Computed values

[GGA-PBEsol] WMoGeSi3 (space group P4mm, #99): formation energy = -0.4 eV atom⁻¹
[r2SCAN meta-GGA] HfC (space group Fm-3m), on the lattice of TaC: density of states within about 0.2 eV of the Fermi energy = 0.122 states/eV per atom, direction-averaged Drude plasma frequency = 3.663 eV, direction-averaged ρλ = 27.89 10⁻¹⁶ Ω m²